DFT results

α-quartz silicon(IV) oxide in P3221, Se(O) center, charge +1, spin 1/2, about C1 symmetry, nucleus: O with 2 Si at 1.62 to 1.63 Å, 3.25 Å from the atom with the most spin
functional: DD-PBE0 on HSE06 geometries
isotropic ¹⁷O hyperfine coupling a: -9.99 MHz
axial ¹⁷O hyperfine coupling b (A∥ = a + 2b): -2.42 MHz
quadrupole coupling eQVzz/h of ¹⁷O: -5.37 MHz
net spin on the atom (in its Voronoi cell): 0.021 electrons

β-gallium sesquioxide, N(O)-V(O), charge 0, spin 1/2, on the O site with 3 Ga at a mean 1.91 Å and the O site with 4 Ga at a mean 2.01 Å, about Cs symmetry, nucleus: O with 3 Ga at 1.84 to 1.95 Å, 3.25 Å from the atom with the most spin, mean of 2 alike
functional: r²SCAN on HSE06 geometries
remark: this charge is never the stable one; in a test radical the isotropic part was over 25% off the all-electron value
isotropic ¹⁷O hyperfine coupling a: -15.0 MHz
axial ¹⁷O hyperfine coupling b (A∥ = a + 2b): -2.18 MHz

monoclinic hafnium(IV) oxide in P21/c, Ni(Hf) center, charge +2, spin 1, about C1 symmetry, nucleus: O with 1 Ni at 2.01 Å and 3 Hf at 2.19 to 2.58 Å, 2.96 Å from the atom with the most spin
functional: PBEsol on HSE06 geometries
remark: a lower, rearranged state exists
isotropic ¹⁷O hyperfine coupling a: -4.36 MHz
axial ¹⁷O hyperfine coupling b (A∥ = a + 2b): -7.09 MHz
quadrupole coupling eQVzz/h of ¹⁷O: -5.06 MHz
net spin on the atom (in its Voronoi cell): 0.096 electrons

alpha-aluminum(III) oxide in R-3c, La(Al) center, charge +2, spin 1, about C1 symmetry, nucleus: O with 3 Al at 1.87 to 1.95 Å, 1 O at 2.10 Å and 1 La at 2.23 Å, 2.1 Å from the atom with the most spin
functional: DD-PBE0 on HSE06 geometries
isotropic ¹⁷O hyperfine coupling a: -40.2 MHz
axial ¹⁷O hyperfine coupling b (A∥ = a + 2b): -31.4 MHz
quadrupole coupling eQVzz/h of ¹⁷O: -5.58 MHz
net spin on the atom (in its Voronoi cell): 0.365 electrons

HfZrO4 in Pc, Cu on Hf's site, polar orthorhombic phase, Hf and Zr in alternate (001) planes, charge +1, spin 2, about C1 symmetry, nucleus: O with 2 Zr at 2.11 to 2.23 Å, 1 Hf at 2.21 Å and 1 Cu at 2.22 Å, 2.22 Å from the atom with the most spin
functional: DD-PBE0 on HSE06 geometries
remark: this charge is never the stable one; a lower, rearranged state exists
isotropic ¹⁷O hyperfine coupling a: -6.28 MHz
axial ¹⁷O hyperfine coupling b (A∥ = a + 2b): -3.80 MHz
quadrupole coupling eQVzz/h of ¹⁷O: -1.67 MHz
net spin on the atom (in its Voronoi cell): 0.092 electrons

indium gallium zinc oxide in P2/m, Li(Zn) center, Ga and Zn ordered in rows, charge +1, spin 1, about C1 symmetry, nucleus: O with 1 Ga at 1.91 Å, 1 Li at 1.97 Å and 1 Zn at 2.03 Å, with the most spin, mean of 2 alike
functional: PBEsol on HSE06 geometries
isotropic ¹⁷O hyperfine coupling a: -10.3 MHz
axial ¹⁷O hyperfine coupling b (A∥ = a + 2b): -35.8 MHz
quadrupole coupling eQVzz/h of ¹⁷O: -5.41 MHz
net spin on the atom (in its Voronoi cell): 0.485 electrons

rutile SnO2 in P42/mnm, Ga on Sn's site, charge +1, spin 1, about C2v symmetry, nucleus: O with 1 Ga at 1.98 Å and 2 Sn at 2.09 Å, 2.8 Å from the atom with the most spin, mean of 2 alike
functional: PBEsol on HSE06 geometries
remark: not a gapped ground state in this method
isotropic ¹⁷O hyperfine coupling a: -1.06 MHz
axial ¹⁷O hyperfine coupling b (A∥ = a + 2b): -5.30 MHz
quadrupole coupling eQVzz/h of ¹⁷O: 5.32 MHz
net spin on the atom (in its Voronoi cell): 0.093 electrons

baddeleyite (zirconium(IV) oxide), Cl(O) center, charge 0, spin 1/2, on the O site with 3 Zr at a mean 2.09 Å, about C1 symmetry, nucleus: O with 4 Zr at 2.10 to 2.30 Å, 2.1 Å from the atom with the most spin
functional: r²SCAN on HSE06 geometries
remark: in a test radical the isotropic part was over 25% off the all-electron value
isotropic ¹⁷O hyperfine coupling a: -2.89 MHz
axial ¹⁷O hyperfine coupling b (A∥ = a + 2b): -6.30 MHz